Within HSE06 on r2SCAN geometries, an O atom (bonded to 2 In and 1 Ga; 3.20 Å from the defect) at an O vacancy (charge 0; the missing O was bonded to 3 In; nearest metals In at 1.7 Å, In at 2.1 Å, In at 2.5 Å, In at 3.1 Å and In at 3.1 Å) in amorphous In-Ga-Zn oxide (In:Ga:Zn = 4:1:1) (remark: such values missed their lab check; a learned potential made the glass; it may ionize in a larger cell) is found to have a ¹⁷O quadrupolar coupling constant C_Q of 4.89 MHz. Within r2SCAN on r2SCAN+rVV10 geometries, substitutional Li on the Al site at the 180° domain wall lying in the (10-10) plane of wurtzite AlN (inversion boundary IDB* with zigzag structure, defect with q = -2, periodic wall area 185 Å² per defect, wall moved without bending) (remark: not checked against measurements) is found to have a barrier to domain-wall motion in the defect-free reference, same wall area of 6.017 eV. Within LAK on r2SCAN geometries, a Zn atom (bonded to 4 O; 3.47 Å from the defect) at an O vacancy (charge +2; the missing O was bonded to 2 In and 2 Zn; nearest metals Zn at 2.1 Å, In at 2.3 Å, In at 2.3 Å, Zn at 2.4 Å and Zn at 3.5 Å) in amorphous In-Ga-Zn-O (In:Ga:Zn = 2:1:3) (remark: such values missed their lab check; a learned potential made the glass) is found to have a ⁶⁷Zn quadrupolar coupling constant C_Q of 34.3 MHz. Within ωB97M-V/SMD//B3LYP-D4, aqueous Ti-O scission with the HF/H3O⁺ pair as the etchant (Ti(OH)2F-OTi(OH)3 cluster for TiO2) (via initial addition of the incoming ligand to the metal, 1 M etchant as a preformed complex, 3 added explicit waters) (remark: this method missed its lab check; the change with temperature is unreliable; the metal has fewer neighbors than in many solids, so may react far more easily than its film; the metal may hold too few waters; ωB97M-V's barriers on metals are below measured ones; forms with a further bridge, which can be much lower, were left out) is found to have a Gibbs energy of activation at 80 °C taken as the largest increase from the reactants or any preceding minimum of 55.4 kJ mol⁻¹ and a log10 of the per-bond transition state theory rate in s⁻¹ at 80 °C with 1 M preformed etchant complex of 4.7. the gas-phase protolysis YCp3 + N2H4 → Y(NH2NH)Cp2 + CpH was studied in transition-state theory with Eckart tunneling on ωB97M-V//ωB97X-D3(BJ) (remark: this method missed its lab check on rates), where its log10 of the per-collision reaction probability at 100 °C in the high-pressure limit equals -12.3, its log10 of the per-collision reaction probability at 200 °C in the high-pressure limit equals -10.8, its log10 of the per-collision reaction probability at 300 °C in the high-pressure limit equals -9.7 and its log10 of the per-collision reaction probability at 400 °C in the high-pressure limit equals -8.9. The 12 non-hydroxyl O atoms (those within 4 Å of the defect) at interstitial H (charge -1; as a hydroxyl; nearest metals Zn at 2.4 Å, Zn at 2.5 Å, Ga at 2.6 Å, Zn at 2.7 Å and Ga at 3.2 Å) in amorphous Ga-Zn oxide (Ga:Zn = 1:2) was studied in DFT (r2SCAN) (remark: not checked against measurements; a learned potential made the glass; the structure isn't a minimum in HSE06; metals trap two of the electrons, and in HSE06 such forms are almost never as stable as charge +1; includes a lasting rearrangement of the glass; without the cell's charged background, about 0.2 eV higher per unit of positive charge), where its average initial-state O 1s BE shift vs. the same atoms in the defect-free cell equals 0.22 eV. surface-bound atomic sulfur on ruthenium (10-10) (S coverage 1.4 atoms/nm², lowest-energy site) was studied in RPBE on rescaled rev-vdW-DF2 geometries (remark: the same calculation in rev-vdW-DF2 missed its lab check on pure metals), where its adsorption energy of S relative to H2S(g) − H2(g) (negative = exothermic) equals -2.25 eV. the surface reaction Ru(PF3)3_ads → Ru(PF3)2_ads + PF3_ads at the Al/Ru-terminated (110) surface of RuAl was studied in r2SCAN+rVV10//rev-vdW-DF2 (remark: the same calculation in rev-vdW-DF2 missed its lab check; the slab's lower magnetic state isn't used), where its forward activation barrier from the adsorbed reactant equals 0.26 eV. Within r2SCAN with semicore states, an O atom (bonded to 3 In at 1.99 to 2.16 Å) in a-InGaO (In:Ga = 2:1) (sample 5, generated by quenching, no defect introduced) (remark: such values missed their lab check; a learned potential made the glass) is found to have a ¹⁷O quadrupolar coupling constant C_Q of 4.56 MHz. Within DFT (PBEsol), the band of the umbrella of CH3 bonded to two Rh (mixed with the antisymmetric deformation of CH3 bonded to two Rh; one mode per cell) at the reacting site after the step AlMe3 → AlMe2* + Me* on clean Rh(111) (supercell cross-section 1.0 nm²) (remark: not checked against measurements; the product may have lower forms) is found to have an IR intensity per cell with the field normal to the surface of 1.9 km/mol. an N3≡Al• dangling bond near the Si3N4/polar Al0.25Ga0.75N interfaces (0.7 Å into the Al0.25Ga0.75N from interface 1, the metal face, (0001), of Al0.25Ga0.75N against Si3N4, total charge 0, reaction: Al• + H2 → Al-H + H) was studied in LC-ωPBE (remark: one path at one site in one model; not checked against measurements), where its ΔE_rxn (separated reactants → separated products) equals 0.78 eV. Within HSE06 on r2SCAN geometries, a Zn atom (bonded to 5 O; to 4 O without the defect; 3.44 Å from the defect) at an O vacancy (charge +2; the missing O was bonded to 1 In and 3 Zn; nearest metals Zn at 2.0 Å, Zn at 2.0 Å, In at 2.4 Å, Zn at 2.5 Å and Zn at 2.9 Å) in amorphous In-Ga-Zn-O (In:Ga:Zn = 1:3:6) (remark: such values missed their lab check; a learned potential made the glass) is found to have a ⁶⁷Zn quadrupolar coupling constant C_Q of -17.9 MHz. Within hybrid DFT (HSE06), Ti-site Mn (Mn_Ti) in anatase TiO2 (charge 0, spin 3/2, about D2d symmetry, nucleus: Mn with 6 O at 1.89 to 1.90 Å, part of the defect and with the most spin) is found to have a Voronoi spin population of the atom of 2.917 electrons, a Ns↑ − Ns↓ in the atom's PAW sphere of 0.015 electrons, a site-projected net spin of p character (PAW sphere) of 0.031 electrons and a d contribution to the site's PAW-sphere spin magnetisation of 2.880 electrons. A Ga atom (bonded to 4 O; 2.43 Å from the defect) at an O vacancy (charge +2; the missing O was bonded to 1 Ga and 3 Zn; nearest metals Zn at 1.7 Å, Zn at 2.4 Å, Ga at 2.4 Å, Zn at 3.0 Å and Ga at 3.3 Å) in amorphous In-Ga-Zn-O (In:Ga:Zn = 1:1:2) was studied in DFT (r2SCAN) (remark: not checked against measurements; a learned potential made the glass; includes a lasting rearrangement of the glass; without the cell's charged background, about 0.2 eV higher per unit of positive charge; with the core hole its sign may differ), where its Ga 1s XPS binding energy shift (initial-state approximation) referenced to the mean of all Ga sites in the defect-free film equals 0.14 eV and its initial-state contribution to the Ga 1s binding energy shift, referenced to the same atom with no defect present equals 0.33 eV. A surface O atom (bonded to Si, and to Zn of the adsorbate; 0.3 Å below the adsorbate-free surface's top heavy atom) beside the adsorbed product of the step O-ZnMe* + H → O-Zn(CH2)* + H2 (earlier: ZnMe2 binds at O-H and loses Me as CH4) on hydroxylated α-cristobalite SiO2(101) (single silanols, 4.9 OH/nm²) (coverage = 0.61/nm2) was studied in r2SCAN on r2SCAN+rVV10 geometries (remark: the product may have lower forms), where its Q_Bader of O (ground state) equals -1.47 e and its q_Bader(O) with the core hole (hole charge included) equals -0.83 e. Within PBEsol on r2SCAN geometries, dissolved Sc in WN [Pm-3m] (rich limits set by the pure elements or spontaneous vacancies, ignoring other compounds) (remark: not checked against measurements; this route is in doubt) is found to have an equilibrium Ea for interstitial diffusion from the ground-state site, W-rich of 7.37 eV and an equilibrium Ea for interstitial diffusion from the ground-state site, N-rich of 7.37 eV. Within DFT (r2SCAN), a free-standing 1.16 nm thick (111) film of TiAl [P4/mmm] (indices of the four-atom cell, 5 atomic layers, 300 K, current along [1-10]) (remark: not checked against measurements; magnetic here, unlike the bulk, perhaps spuriously) is found to have a ballistic conductance per unit width G/W of 6.27 G₀/nm, an area-specific ballistic conductance G_bal/A of 0.420 ×10¹⁵ S/m², a conductance per unit cross section relative to bulk in the ballistic limit of 0.500, a CRTA conductivity divided by the bulk value at identical τ of 0.410 and a majority-spin ballistic conductance fraction G_maj/(G_maj + G_min) of 40 %. A defect pair of Si-site P and Zr-site La (P_Si–La_Zr) in zircon-type ZrSiO4 (0 charge state, C_2v configuration) was studied in RPBE at r2SCAN's lattice, where its ⟨d(P–O)⟩ over 4 O neighbors of the defect P equals 1.545 Å. Within rev-vdW-DF2//r2SCAN+rVV10, the reaction HCl(g) → Cl* + H* (dissociative adsorption) at two atoms of one trimer (bare As and bare As) on bare (111)B face of InAs reconstructed with 2×2 periodicity (periodic surface cell, 1.92 nm²) (remark: r2SCAN+rVV10 missed its lab check on barriers; a lower path may exist) is found to have a barrier height referenced to the adsorbed state of 1.16 eV, an ETS − E(separated reactants) of 0.90 eV and a reverse activation barrier Ea(rev) of 0.04 eV. Within DFT (PBEsol), substitutional Al on a Si site at the tetragonal MoSi2(110)/β-Si3N4(0001) coincidence interface (area per solute 0.53 nm², supercell with 3:1 surface cells, rotation angle 29.9°, in-plane strains in Si3N4 of 3.1% and 2.8%) (remark: the same calculation in r2SCAN missed its lab check; an idealized interface, with no sites tried inside the Si3N4; the fracture surfaces are metastable; holds only for this coverage, as the guest rebuilds the face; includes a transfer of charge that parted faces wouldn't have) is found to have a Δ(2γ_int) per solute atom in the Rice-Wang model, solute on the Si3N4 fracture surface (negative = embrittling) of -0.64 eV. An O atom (bonded to 4 Zn; 3.30 Å from the defect) at an O vacancy holding one H (charge -1; as H on metal; the missing O was bonded to 1 In and 3 Zn; nearest metals Zn at 1.6 Å, Zn at 1.9 Å, In at 2.1 Å, Zn at 2.5 Å and Zn at 3.1 Å) in a-InZnO (In:Zn = 1:5) was studied in DFT (r2SCAN) (remark: such values missed their lab check; a learned potential made the glass; it may ionize in a larger cell; metals trap two of the electrons, and in HSE06 such forms are almost never as stable as charge +1; the sign means little, as η is near 1), where its ¹⁷O quadrupolar coupling constant C_Q equals -2.03 MHz and its asymmetry ηQ of the quadrupole coupling tensor equals 0.96. The O atom (of those within 4 Å) whose 1s level changes most at interstitial H (charge -1) in amorphous In-Ga-Zn-O (In:Ga:Zn = 3:1:1) was studied in LAK ΔSCF on r2SCAN geometries (remark: not checked against measurements; a learned potential made the glass; some sites aren't minima in HSE06; some sites include a lasting rearrangement of the glass; most sites probably have a lower form), where its O 1s XPS BE shift variability between sites (1 SD, n = 32) equals 0.40 eV. Within harmonic transition-state theory on rev-vdW-DF2, the splitting of surface-bound Si3H8 into surface-bound SiH3SiH2SiH2 and H on the Ni/Si-terminated (111) face of NiSi already carrying 6.9 adsorbed chlorine atoms per square nanometer (cell cross-section 1.16 nm^2) (remark: this method missed its lab check on clean surfaces' barriers; the layer rearranges into a higher form than its reference, and a lower one may exist) is found to have a base-10 logarithm of the per-site reverse rate constant in s⁻¹ at 300 °C and unit coverages of 9.4. Within DFT (r2SCAN), CdTe [#216] (uniaxial strain ⊥ (100), zero transverse strain) (remark: past the first instability in r2SCAN) is found to have a stiffness of the softest long-wavelength acoustic mode at a tensile strain of 27% of 0.3 GPa, a stiffness of the softest long-wavelength acoustic mode at a tensile strain of 30% of -4.0 GPa, a stiffness of the softest long-wavelength acoustic mode at a tensile strain of 33% of -13.1 GPa and a stiffness of the softest long-wavelength acoustic mode at a tensile strain of 39% of -18.5 GPa.